Computed values

A substitutional B impurity at the O site in zinc monoxide (q = +3, off-site relaxation to a geometry resembling B_i + neighboring vacancy) was studied in PBEsol (remark: from a small supercell, whose images affect the defect strongly; the force constants are rough), where its smallest eigenvalue of the on-site force-constant matrix of B equals 11.2 eV/Å², its middle eigenvalue of the on-site force-constant matrix of B equals 34.7 eV/Å² and its B self-force constant along the stiffest principal axis equals 45.8 eV/Å².

Within HSE06, an O vacancy near the interface of a HfO₂ and SiO₂ bilayer on Si(110), HfO₂ outermost (0.9 Å into the amorphous HfO2 from interface 2, the first interface of SiO2 with HfO2, total charge +1, reaction: H in the O vacancy → the vacancy + H on a nearby anion) (remark: one path at one site in one model; the products have a lower arrangement; not checked against measurements) is found to have an E_a,rev of 1.37 eV and a reaction energy, ΔE of 1.76 eV.

The reaction O-Co(iPr-amd)* + N2H4 → O-Co(NHNH2)* + HiPr-amd (co-reactant's ligand exchange; following O-H* + Co(iPr-amd)2 → O-Co(iPr-amd)* + HiPr-amd; the grafted Co is bonded to one O and one OH of the surface; iPr-amd = N,N'-diisopropylacetamidinato) on alpha-cristobalite SiO₂ (101) surface, single silanol coverage 4.9 /nm² (1.63 nm² slab cell) was studied in r2SCAN+rVV10 (remark: the reference surface isn't in its lowest form; the reference surface relaxed to a lower form), where its Bader charge on the reacting Co atom in the transition state equals 1.28 e and its Bader charge on the reacting H atom in the transition state equals 0.51 e.

A surface Hf atom (bonded to 3 O and 4 F, and to O of the adsorbate; 2.1 Å below the adsorbate-free surface's top heavy atom) beside intact adsorbed EtCOOH on fluorinated monoclinic HfO₂(1̄11) surface (18.3 F/nm²) (θ = 0.76 nm⁻²) was studied in r2SCAN on r2SCAN+rVV10 geometries (remark: the surface is metastable, as it has a lower form; a bond of the surface opens), where its ground-state partial charge on Hf from Bader analysis equals 2.75 e and its net Bader charge of the core-ionized hafnium atom, core-hole charge included equals 2.92 e.

Sb on Si's site next to interstitial C in diamond cubic Si in Fd-3m (in its lowest form at each charge) was studied in r2SCAN, where its Ω_rel at q = 0 equals 18.9 Å3, its (dE_f/dε_∥)_min over orientations, (001) biaxial strain, tension positive, q = 0 equals -237 meV/%, its max. slope of formation energy vs. (001) biaxial tensile strain across orientational variants of the defect, charge 0 equals 40 meV/%, its strain sensitivity of the defect formation energy under [110] uniaxial tensile stress, signed minimum over orientations (q = 0) equals -121 meV/% and its strain derivative of the defect formation energy for uniaxial stress along [110] (tensile strain positive), charge state 0, maximum over defect orientations equals 56 meV/%.

Within optB86b-vdW on r2SCAN geometries, Re dissolved in vanadium(III) nitride in P6̄m2, No. 187 (chemical-potential range limited by precipitation of the pure elements or by vacancies forming spontaneously, without other compounds as competing phases) (remark: the same calculation in r2SCAN missed its lab check) is found to have an activation energy for V-vacancy-mediated diffusion at equilibrium under V-rich conditions, referenced to the most stable site of 7.17 eV and an equilibrium E_a for V-vacancy-assisted diffusion from the ground-state site, N-rich of 4.44 eV.

Zr on Ga's site next to a vacancy of Ga in β-Ga2O3 in C2/m (on the Ga site with 4 O neighbours at a mean 1.84 Å and the Ga site with 4 O neighbours at a mean 1.84 Å, net spin 2 μB at charge 0 and 1 μB at charge -1) was studied in HSE06 + one-dimensional multiphonon theory (remark: it has rearranged away from the named sites; one charge is never the lowest (negative U); the carrier changes its orbital on the way; from an extrapolated curve; such values missed their lab check badly, and real capture can be far faster), where its direct MPE electron capture cross section at 300 K (initial charge 0) equals 5e-18 cm², its direct MPE electron capture cross section at 150 K (initial charge 0) equals 2.1e-18 cm², its direct MPE electron capture cross section at 450 K (initial charge 0) equals 1.1e-17 cm², its electron trapping coefficient at 300 K via direct multiphonon emission, trap charge state 0 prior to capture equals 1.1e-10 cm³/s and its E_σ for electron capture near 300 K, initial charge state q = 0 equals 0.05 eV.

Within r2SCAN+rVV10, a surface N atom (bonded to Si, and to C of the adsorbate; 1.3 Å above the adsorbate-free surface's top heavy atom) beside reacted CF4 (split into CF2 (on N) and 2 × F (on Si)) on adsorbate-free β-Si₃N₄(0001) (θ = 0.67 nm⁻²) (remark: the surface is metastable, as it has a lower form; other products may be lower) is found to have a d(N–Si) of 1.67 angstrom and a surface–adsorbate N–C bond length of 1.23 angstrom.

the aqueous cleavage of the Si-O bond of Si(OH)2-O in the ring Si(OH)2O(SiH2O)2 (a cluster model of strained SiO2) by H2F3⁻ (3 further explicit waters, etchant at 1 mol/L, associative path) was studied in PBE0-D3(BJ)/SMD//B3LYP-D4 (remark: this method missed its lab check), where its ΔG(separated reactants → reactant complex) at 25 °C equals 6.8 kJ mol⁻¹, its ΔG_TS1 referenced to the separate reactants (Si–F bond making and H transfer, T = 25 °C) equals 53.1 kJ mol⁻¹, its ΔG of the adduct intermediate with respect to the separate reactants at 25 °C equals 30.0 kJ mol⁻¹, its G_rel of transition state 2 (H transfer and Si–O bond rupture, 25 °C, zero at the isolated reactants) equals 40.4 kJ mol⁻¹ and its ΔG(separated reactants → product complex) at 25 °C equals -6.4 kJ mol⁻¹.

polar orthorhombic (Pca21) HfO₂ with Sc on 6.25% of the cation sites and compensating vacancies on 1.56% of the O sites (film constrained in plane to the (111) net of the polar phase, biaxially strained by -3%, own lowest-energy orientation, alloy modeled by one Hf₃₀Sc₂O₆₃ SQS) was studied in HSE06 on r2SCAN+rVV10 geometries (remark: not checked against measurements), where its energy above the polar Pca2_1 film equals -1.7 meV per formula unit.

Within harmonic transition-state theory on r2SCAN+rVV10//rev-vdW-DF2, the reaction PtCl2(CO)2* → PtCl2(CO)* + CO* on Si-terminated PtSi(011) (axes b < a < c) precovered with 3.8 N(CH3)2 per nm² (simulation cell of 1.58 nm² in the surface plane) (remark: the same calculation in rev-vdW-DF2 missed its lab check on clean surfaces' barriers; any barrier to entering the layer is left out; DFT didn't follow the whole path; may be too fast, as any rise to the separated fragments isn't counted) is found to have a decadic logarithm of the reactive sticking coefficient at 300 °C in the absence of blocking by the layer of 0.0.

A substitutional Co impurity at the B site in c-boron nitride (charge 0, spin 1, about Cs symmetry, nucleus: N with 3 B at 1.51 to 1.55 Å and 1 Co at 1.77 Å, 1.77 Å from the atom with the most spin) was studied in r2SCAN on HSE06 geometries (remark: the sign means little, as η is near 1), where its C_Q(¹⁴N) equals -0.64 MHz.

In on Ga's site next to a vacancy of Ga in wurtzite GaN in P63mc (charge -3) was studied in r2SCAN (remark: such values missed their lab check), where its initial-state N 1s BE shift vs. pristine bulk (one atom, 1.4 Å from defect center) equals -2.59 eV, its initial-state N 1s BE shift vs. pristine bulk (one atom, 2.3 Å from defect center) equals -1.28 eV, its initial-state E_B(defective) − E_B(pristine) for N 1s, averaged over 2 atoms 2.6 Å from the defect center equals -2.52 eV, its initial-state E_B(defective) − E_B(pristine) for N 1s, averaged over 2 atoms 3.3 Å from the defect center equals -1.13 eV and its initial-state N 1s BE shift vs. pristine bulk (one atom, 3.5 Å from defect center) equals -2.56 eV.

The V_C–P complex in tantalum(IV) carbide in Fm3̄m, No. 225 was studied in r2SCAN+rVV10 on rescaled r2SCAN geometries (remark: not checked against measurements; the small cell strains the interstitial, raising its energy), where its log10 of the vacancy concentration per host atom required to trap 50% of the P at 100 °C equals -74.7, its log10 of the vacancy concentration per host atom required to trap 50% of the P at 400 °C equals -41.0 and its log10 of the vacancy concentration per host atom required to trap 50% of the P at 800 °C equals -25.3.

Within r2SCAN, an O atom (bonded to 1 In and 2 Ga; 3.60 Å from the defect) at interstitial H (charge -1; as a hydroxyl; nearest metals Ga at 2.4 Å, Ga at 2.5 Å, In at 2.6 Å, Ga at 3.0 Å and Ga at 3.1 Å) in indium gallium oxide (amorphous, 1 In per 5 Ga) (remark: such values missed their lab check; a learned potential made the glass; metals trap two of the electrons, and in HSE06 such forms are almost never as stable as charge +1) is found to have a ¹⁷O quadrupole coupling constant (C_Q) of 6.13 MHz and an EFG tensor asymmetry of 0.39.

Within r2SCAN, As on Al's site in alpha-Al2O3 in R-3c (net spin 0 μB at charge 0 and 1 μB at charge -1) (remark: such energies were too low in their lab check) is found to have a vertical photoionization energy for electron emission from charge state -1 of 3.89 eV and a classical (Franck-Condon) emission energy for radiative hole capture at charge -1 of 3.26 eV.

Interstitial He (Heᵢ) diffusion in titanium disilicide in Cmcm, No. 63 (He surrounded by 4 Si and 1 Ti at the rate-determining saddle point for three-dimensional diffusion) was studied in r2SCAN (remark: rough, from a coarse k-mesh), where its trace of the relaxation volume tensor equals 12.5 Å3.

Within HSE06 ΔSCF, a Zr atom (bonded to 1 N at 1.95 Å and 6 O at 2.12 to 2.37 Å; bonded to the added N; 1.5 Å into the orthorhombic Hf0.5Zr0.5O2 from the interface) at an O vacancy with added N (charge -1; 0.8 Å into the orthorhombic Hf0.5Zr0.5O2 from the interface) in a stack of (100)-oriented orthorhombic Hf₀.₅Zr₀.₅O₂ on amorphous SiO₂ (remark: atoms' shifts narrowly missed their lab check; one small model of the interface; the alloy is an ordered stand-in) is found to have a defect-induced shift in the Zr 3d binding energy of the same atom of -1.07 eV.

Within optB88-vdW on rev-vdW-DF2 geometries, an ordered monolayer of C6H6O (R-OH → RO* + ½ H2, R = phenyl) on bare (111)-oriented rhodium surface (areal density 4.6 nm⁻², 2-molecule supercell) (remark: not checked against measurements) is found to have an energy change per molecule on reaction of the gas with the uncoated surface (negative if energy is released) of -0.71 eV.

Within r2SCAN+rVV10, a C atom (bonded to 3 H and N; one of 6 alike) of intact adsorbed Sb(NMe2)3 on bare (111)-oriented copper surface (θ = 1.14 nm⁻²) is found to have a distance from C to its nearest bonded H neighbour of 1.09 angstrom, a maximum bond distance r_max(C–H) of 1.10 angstrom, a d(C–N) of 1.46 angstrom and a height relative to the topmost heavy atom of the surface before adsorption of 2.8 angstrom.

polar orthorhombic (Pca21) ZrO₂ with Sr on 6.25% of the cation sites and compensating vacancies on 3.12% of the O sites (film constrained in plane to the (111) net of the polar phase, biaxially strained by +2%, own lowest-energy orientation, alloy modeled by one Zr₃₀Sr₂O₆₂ SQS) was studied in HSE06 on r2SCAN+rVV10 geometries (remark: not checked against measurements; the best-oriented polar phase is strongly distorted), where its energy difference ΔE w.r.t. the monoclinic (m) film equals -19.2 meV per formula unit.

Within PBEsol, the band of the symmetric W-C stretch of C bonded to Mo, O and three W (mixed with the skeletal bend at C bonded to Mo, O and three W; the higher in wavenumber of 2 such; one mode per cell) at the reacting site after the step Mo(CO)6 → Mo(CO)5* + CO* on bare W(110) (1.1 nm² cell) (remark: such values missed their lab check in r2SCAN+rVV10; the product may have lower forms) is found to have a harmonic vibrational wavenumber ν̃ of 577 cm^-1.

Within r2SCAN+rVV10, the reaction Zn-O + NH3 → Zn-NH2 + H-O of one molecule with one Zn-O bond in InGaZnO₄ glass (at one 1.97 Å bond picked for a low transition state, with the attacked Zn bonded to 5 O, and the leaving O to 2 Zn, 1 Ga and 1 In at angles of 91°, 104° and 148° to the bond, in the product) (remark: a learned potential made the glass; other bonds change too; the attacked bond doesn't fully break) is found to have a Bader effective charge of the Zn being attacked of 1.24 e, an AIM charge on the departing oxygen atom of -1.32 e, a partial charge (Bader) on the molecule's N of -1.37 e and a q_Bader(transferred H) of 0.64 e.

The reaction Al* + CO(g) → Al(CO)* at a top Al atom (originally bonded to 5 F) on glassy AlF₃ (lateral cell area of 1.39 nm²) was studied in HSE06-D3(BJ)//r2SCAN+rVV10 (remark: not checked against measurements; a state may be metastable; one site of one small amorphous model), where its reaction energy of the ligand's uptake equals -0.11 eV.

Ni(CH2CHCH2)Cp adsorbed on Ni-terminated δ-Ni2Si(100) (axes b < a < c) precovered with 1.9 CH2CHCH2 per nm² (simulation cell of 1.05 nm² in the surface plane) was studied in rev-vdW-DF2 (remark: this method missed its lab check on clean surfaces; it binds differently on the clean surface), where its E_ads − E_ads(clean surface), positive if weaker equals 1.22 eV.

Within LAK on r2SCAN geometries, 3C-SiC (F-43m) at a substitutional V doping level of 7.6×10²⁰/cm³ (1.56% of Si sites) (neutral dopants in a periodic supercell, lattice constants fixed at the undoped r2SCAN values, -42m site symmetry, without SOC) (remark: not checked against measurements; another form is close in energy, and other methods may prefer it) is found to have a valence-band shift ΔE_v relative to the undoped crystal, aligned at the host cores of -0.049 eV, an unfolded weight at the valence band edge E_v of 96 %, a vanadium character of the valence band edge of 1.0 %, a VBM exchange splitting ΔE_ex (minority − majority) of 0.003 eV, an E_C(doped) − E_C(undoped) with the host cores aligned of -0.018 eV and a retained spectral weight at the conduction band minimum (CBM) of 93 %.

a lone W ad-atom on Mo(211) was studied in transition-state theory on RPBE with r2SCAN+rVV10's prefactor (remark: the same calculation in r2SCAN+rVV10 missed its lab check on barriers; the adatom is metastable, as it's lower once it enters or rearranges the surface), where its site-to-site jump frequency per path along the easiest direction at 25 °C equals 33 s⁻¹, its site-to-site jump frequency per path along the easiest direction at 100 °C equals 4800 s⁻¹, its site-to-site jump frequency per path along the easiest direction at 250 °C equals 1.4e+06 s⁻¹ and its site-to-site jump frequency per path along the easiest direction at 400 °C equals 3.3e+07 s⁻¹.

Within r2SCAN+rVV10 on r2SCAN geometries, an extra Ni atom in OSG (SiCOH) with a methyl group on every Si (Fermi level in the centre of the gap) (remark: not checked against measurements; the glass is a bond-switching model; a higher charge may be more stable) is found to have an equilibrium charge state of 1 e.

Within harmonic transition-state theory on rev-vdW-DF2, the dissociation of adsorbed Hf(NH)Br₃ into adsorbed Hf(NH)Br₂ and Br on the Hf/N-terminated HfN(100) surface (remark: this method missed its lab check on barriers) is found to have a log10 of the rate constant of the forward reaction in s⁻¹ at 200 °C of 5.3, a log10 of the rate constant of the forward reaction in s⁻¹ at 300 °C of 6.6, a log10 of the rate constant of the forward reaction in s⁻¹ at 400 °C of 7.5 and a common logarithm of the rate constant of the back reaction in s⁻¹ per site, at 300 °C and unit coverages of 11.2.

Within HSE06-D3(BJ)//r2SCAN+rVV10, the reaction SiH2Cl2(g) → SiHCl2* + H* (dissociative adsorption) at the two atoms of one dimer (bare Si and bare Si) on otherwise H-covered 3C-SiC(001)-2×1 (1.52 nm² slab cell) (remark: not checked against measurements) is found to have a ΔE_ads before reaction (negative if bound) of -0.74 eV and an energy change on going from the separated reactants to the product of -3.48 eV.

Zr dissolved in Mo₃Al in Pm3̄n, No. 223 (chemical-potential range limited by precipitation of the pure elements or by vacancies forming spontaneously, without other compounds as competing phases) was studied in RPBE on r2SCAN geometries (remark: the same calculation in r2SCAN missed its lab check; this route is in doubt), where its equilibrium activation energy for diffusion by the Mo vacancy mechanism, relative to its most stable site (Mo-rich limit) equals 6.13 eV and its equilibrium E_a for Mo-vacancy-assisted diffusion from the ground-state site, Al-rich equals 5.82 eV.

the second intermediate on the aqueous OH⁻ pathway for breaking the Si-Si bond of the Si(OH)₃-SiF₃ silicon cluster (3 further explicit waters, etchant at 1 mol/L, associative path; at this point: with the bond broken and a new group on the center) was studied in ωB97M-V/SMD//B3LYP-D4, where its net atomic charge of the silicon centre from intrinsic atomic orbitals equals 1.94 e and its IAO charge on the leaving Si equals 0.97 e.